When the Zn(Au) defect in LaAuCuGa2 (space group Cmme) (substituted fraction x = 1/6) is calculated with r2SCAN, the lattice constant a is 6.148 Å, the unit-cell edge length b is 6.173 Å, the unit cell dimension c is 10.21 Å, the average nearest-neighbor distance at the 4-coordinate dopant site is 2.616 Å and the atomic volume change ΔΩ/Ω_0 is -0.584 %.
When CdHgS2 (space group Cmmm) is calculated with r2SCAN, the mass density is 5.775 g/cm^3, the mean nearest-neighbour distance is 2.520 Å, the lattice constant a is 10.06 Å, the unit-cell edge length b is 10.22 Å, the unit cell dimension c is 4.218 Å and the Hg–neighbour distance averaged over the 4 closest atoms is 2.576 Å.
We ran PBEsol on the neutral Cr(Na) defect in sodium chromate (space group I-42m) (28 atoms per supercell) and found that its net μ_spin per cell is 5 μB and its maximum local spin moment is 2.472 μB.
We ran PBEsol+DMFT on Cr2Pd3Pt5 (space group Pm) (remark: not the ground state) and found that its maximum dynamically screened moment of a d shell in the paramagnetic state is 3.751 μB and its maximum equal-time d-shell moment is 3.949 μB.
When the (10-10) facet of LaAg3Sb2 (space group P-3m1) (12.0 Å thick layer) is calculated with PBEsol+D3 (remark: doubtful: it includes the strain energy of another functional's geometry), the E_surf is 1.34 J/m².
When FePd2Au (space group P4/mmm) is calculated with PBEsol, the mean atomic volume is 14.5 Å^3/atom.
We ran PBEsol on LaIrGe2Si (space group I4mm) and found that its density of states N(E) averaged over approximately E_F ± 0.2 eV is 0.327 states/eV per atom, its shear modulus (VRH average) is 60.22 GPa, its Hill-averaged Young's modulus is 154.7 GPa, its elastic tensor component C11 is 210.1 GPa, its elastic tensor component C12 is 62.58 GPa and its elastic tensor component C13 is 85.14 GPa.
When Au substituting for Mg in MgYAl4 (space group P-3m1) (1 in 6) is calculated with AM05, the density of states N(E) averaged over approximately E_F ± 0.4 eV is 0.448 states/eV per atom.